IrO$_{6}$Sr$_{2}$Ta (P2$_{1}$/c, no. 14), (010) surface by r2SCAN -> γ$_{surf}$ 1.76 J/m2